DFT results

Task: estimate the transition-state theory on optB88-vdW//r²SCAN+rVV10 (no better than guessing on published processes) result for the initial uptake of MoO2Cl2 after the inhibitor methanesulfonic acid (100 Pa; a full layer wherever it stays) on bare Mo(110) vs. a-SiO2 (4.1 OH/nm²) (precursor at 10 Pa) (remark: r2SCAN+rVV10 missed its lab check on sticking probabilities; first steps on ideal surfaces, not a film's selectivity; one patch of a glass that a learned potential made; the limits are for a further step that takes 1 s or no time; the slab has a lower form; this approach missed its lab check on selectivity; uptake on Mo(110) is rough).
Answer: lower bound on log10 of the ratio of uptake rates, Mo(110) to SiO2, at 250 °C -1.2 and upper limit of the log10 uptake-rate ratio Mo(110)/SiO2 at 250 °C 8.8